formula, space group, functional, remark, result, measured
1L-GeS/NiAl(110) interface, -, r2SCAN+rVV10 with HSE06 band edges, "the sheet didn't stay whole; this method failed a lab check: a barrier's change between two contacts, against spectra", electron injection barrier 1.23 eV; hole injection barrier 1.17 eV, -
Ag(111)/Ca2Al2O5(010), -, r2SCAN+rVV10, -, shortest interatomic distance across the interface 2.26 angstrom; interface dipole barrier 0.570 eV, -
"HoNiSb(100) grown on Si(100), fit 2", -, r2SCAN+rVV10 with HSE06 band edges, 4f levels left out, valence band offset E_v(HoNiSb) − E_v(Si) 0.356 eV; conduction band offset E_c(HoNiSb) − E_c(Si) -0.345 eV, -
AlP(110) grown on Sr3P4(010), -, r2SCAN+rVV10 with HSE06 band edges, -, valence band offset E_v(AlP) − E_v(Sr3P4) -0.996 eV; conduction band offset E_c(AlP) − E_c(Sr3P4) -0.231 eV, -
Na2S(110) grown on CuGaSe2(110), -, r2SCAN+rVV10 with HSE06 band edges, -, valence band offset E_v(Na2S) − E_v(CuGaSe2) -1.46 eV; conduction band offset E_c(Na2S) − E_c(CuGaSe2) 0.767 eV, -
Er2O2Se(01-11)/LiBr(100), -, r2SCAN+rVV10, -, work per unit area to separate the interface into two free surfaces 0.840 J/m²; shortest interatomic distance across the interface 1.90 angstrom; interface dipole barrier -0.359 eV, -
TiSi(001)/ZnSnSb2(101), -, r2SCAN+rVV10, -, shortest interatomic distance across the interface 2.54 angstrom; interface dipole barrier -0.506 eV, -
P-421m AgYTe2(001) on Ia-3 Ho2O3(100), -, r2SCAN+rVV10 with HSE06 band edges, 4f levels left out, valence band offset E_v(AgYTe2) − E_v(Ho2O3) 3.80 eV; conduction band offset E_c(AgYTe2) − E_c(Ho2O3) -0.299 eV, -
K0.5Na0.5TaO3/BaTiO3 on Ba0.5Pb0.5TiO3(001), -, a dielectric-dependent hybrid + spin-orbit coupling, -, valence band offset E_v(K0.5Na0.5TaO3) − E_v(BaTiO3) -0.442 eV; computed energy gap of K0.5Na0.5TaO3 3.91 eV; computed energy gap of BaTiO3 3.20 eV, -
cubic Zr6Cu16Al7(210) surface, "Fm-3m, no. 225", DFT (r2SCAN), -, γ_surf 2.10 J/m², -
PtAs2(100)/Cu2CdGeSe4(001), -, r2SCAN+rVV10, -, work per unit area to separate the interface into two free surfaces 0.799 J/m²; shortest interatomic distance across the interface 2.55 angstrom; interface dipole barrier 0.537 eV, -
Tl2PtCl6(111) grown on WSe2(0001), -, r2SCAN+rVV10 with HSE06 band edges, -, valence band offset E_v(Tl2PtCl6) − E_v(WSe2) -1.96 eV; conduction band offset E_c(Tl2PtCl6) − E_c(WSe2) -0.813 eV, -
"CuS(0001)/Cu(110), fit 3", -, r2SCAN+rVV10, -, work per unit area to separate the interface into two free surfaces 2.09 J/m²; shortest interatomic distance across the interface 2.18 angstrom, -
MoSSe on MoTeSe, -, r2SCAN+rVV10 with HSE06 band edges, -, conduction band offset E_c(MoSSe) − E_c(MoTeSe) 0.510 eV, -
Si0.09375Ge0.90625/Hg0.125Mg0.875S on GaAs(110), -, HSE06 + spin-orbit coupling, this method failed a lab check: barrier for electrons, conduction band offset E_c(Hg0.125Mg0.875S) − E_c(Si0.09375Ge0.90625) 0.0429 eV, -
"Mg(0001)/ZnGeP2(100) interface, fit 3", -, r2SCAN+rVV10 with HSE06 band edges, this method failed a lab check: a barrier's change between two metals on one substrate, electron injection barrier 1.03 eV; hole injection barrier 0.835 eV, -
SrTi0.5Zr0.5O3/KNbO3 heterojunction on a (001) SrHf0.5Sn0.5O3 substrate, -, a dielectric-dependent hybrid + spin-orbit coupling, -, valence band offset E_v(SrTi0.5Zr0.5O3) − E_v(KNbO3) -0.465 eV; computed energy gap of SrTi0.5Zr0.5O3 4.47 eV; computed energy gap of KNbO3 2.76 eV, -
1L-PdSe2/Cu(111) interface, -, r2SCAN+rVV10, the sheet didn't stay whole, unrelaxed interfacial cleavage energy 1.89 J/m²; out-of-plane spacing between the 2D layer and the electrode 2.11 angstrom; contact work function 4.95 eV; vacuum level (VL) shift due to the added sheet 0.0763 eV, -
rhombohedral InSe(0001) grown on TiP2S6(110), -, r2SCAN+rVV10 with HSE06 band edges, -, valence band offset E_v(InSe) − E_v(TiP2S6) 1.33 eV; conduction band offset E_c(InSe) − E_c(TiP2S6) 0.130 eV, -
AlSb/InAs heterojunction on a (110) InAs substrate, -, HSE06 + spin-orbit coupling, -, conduction band offset E_c(InAs) − E_c(AlSb) -1.34 eV; valence band offset E_v(AlSb) − E_v(InAs) 0.277 eV; computed energy gap of AlSb 1.36 eV; computed energy gap of InAs 0.300 eV, "the interface of AlSb with InAs: conduction band offset 1.35 eV (AlSb's edge is the higher, 300 K), valence band offset 0.18 eV (in size, film, strained InAs grown on AlSb, X-ray photoemission spectroscopy)"
Ca2Pb3O8, R-3m, "G0W0 from r2SCAN, before the exciton", -, one-shot GW bandgap before subtracting the exciton binding energy 2.52 eV, -
"KF(100) grown on RbSmSe2(0001), fit 2", -, r2SCAN+rVV10 with HSE06 band edges, 4f levels left out, valence band offset E_v(KF) − E_v(RbSmSe2) -4.92 eV; conduction band offset E_c(KF) − E_c(RbSmSe2) 0.966 eV, -
TaN(11-20) [P-6m2]/Bi2TeO5(100), -, r2SCAN+rVV10, -, shortest interatomic distance across the interface 1.94 angstrom; interface dipole barrier -0.0775 eV, -
FePt(101)/RhF3(11-20), -, r2SCAN+rVV10, -, shortest interatomic distance across the interface 1.86 angstrom; interface dipole barrier -2.41 eV, -